DFT results

AM05 run on FePd (iron palladium) (space group R-3m, No. 166), under 1.5 GPa pressure finished: theoretical E_gap = 0.00 eV
DFT (PBEsol) run on IrRh (space group P-3m1, No. 164) finished: density ρ = 17.62 g/cc, nearest-neighbor distance averaged over all atoms = 2.684 Å, a-axis length = 2.708 Å, c-axis length = 17.51 Å, average Rh-site bond length (12 nearest neighbors) = 2.695 Å
PET-OMAD-S (machine-learned potential) run on CdHgSTe (space group R3m, No. 160), under biaxial strain of -1.5% in the (0001) plane finished: mean atomic volume = 29.1 Å³ per atom
DFT (LDA) run on Al4PAs2Sb (space group Pmm2, No. 25), under biaxial strain of +2% in the (001) plane (remark: doubtful) finished: harmonic average of the effective mass of holes over crystal directions = 0.388 m_e